Crystal, Space group, Case, Method, Remark, ΔHf [eV/atom]
SrInBi2, P4/mmm, -, r²SCAN, -, -0.49
chromium monocarbide, P63/mmc, -, DFT-LDA, doubtful: it includes the strain energy of another functional's geometry, -0.06
InBAl4P2Sb4, Pmm2, 1 + 1 superlattice, HSE, doubtful: it includes the strain energy of another functional's geometry, -0.13
TaMoCr2C2, Pm, -, HSE, -, 0.15
CdZnS2, R3m, -, GGA-PBEsol, -, -0.69
BaCaAg, Cmcm, -, GGA-PBEsol, -, -0.14
O1-lithium titanium disulfide, -, -, r²SCAN+rVV10, -, -1.71
BaCaAg4, Pmmm, 1 + 1 superlattice, r²SCAN, -, -0.24
Zr4RuRh3, Amm2, -, HSE, doubtful: it includes the strain energy of another functional's geometry, -0.98
ScCo2AlGa, Cmmm, 1 + 1 superlattice, GGA-PBEsol, -, -0.32
MgIrRuCoC, Pmm2, 4 + 4 superlattice, MACE-MPA-0 (machine-learned potential), -, -0.06
Ti4Cu3Ni3, Cmme, 2 + 2 superlattice, r²SCAN, doubtful: it includes the strain energy of another functional's geometry, -0.25
magnesium germanium arsenide, I-42d, -, SG4, -, -0.19
Pt5In, Cmmm, -, SevenNet-0 (machine-learned potential), -, -0.22
Hf2Sn, I4/mmm, -, GGA-PBEsol, -, -0.37
BaSrAu2Si2, P-6m2, 3 + 3 superlattice, r²SCAN, -, -0.69